Formula; Symmetry; System; Functional; Result; experiment
W2AlC; P63/mmc; (10-10) surface; r²SCAN; vacuum work function 4.34 eV; -
W2Ta3Sb2; I4/mmm; -; r²SCAN; formation energy per atom -0.07 eV/atom; -
lithium tungsten oxide-I; -; -; r²SCAN; "shear modulus μ 19 GPa; Young's modulus 50 GPa"; -
Ca3La5N7; R3m; -; r²SCAN; volume per atom 18.9 Å3/atom; -
Ca8HgGe15O40; Cm; -; r²SCANh; formation energy per atom -2.19 eV/atom; -
Ba7SrCo4Sb4O24; Amm2; -; r²SCAN+U; volume per atom 13.7 Å3/atom; -
Zn2Zr3Si3; Pmma; -; r²SCAN; net spin moment 0.00 μB/atom; -
Ni7Co; Fm-3m; -; r²SCAN; volume per atom 10.6 Å3/atom; -
dipotassium yttrium pentafluoride (K2YF5); Cmcm; -; HSE; "computed minimum vertical gap between the valence and conduction bands 8.16 eV; computed fundamental gap including spin–orbit effects 8.16 eV"; -
diarsenic trioxide (As2O3); Pna2_1; -; r²SCAN; B0 13 GPa; As2O3 (amorphous): bulk modulus = 10.9 GPa
WZr3C4; P6_3/mmc; -; r²SCAN; net spin moment 0.00 μB/atom; -
N4H16KMgZn6In2F21; C2; (31-1) surface; r²SCAN; specific surface energy 0.42 J m⁻²; -